Calculated properties

CCSD(T)//ωB97X-D3(BJ) run on the gas-phase dissociative ionization e⁻ + ScHEt2 → ScEt2⁺ (rearranged) + H + 2 e⁻ (remark: not checked against measurements) finished: 0 K thermochemical threshold energy = 8.60 eV
ωB97M-V//ωB97X-D3(BJ) run on dissociative attachment process e + VO(NH2) → O + V(NH2)⁻ in the gas phase (remark: not checked against measurements) finished: 0 K thermochemical threshold energy = 5.54 eV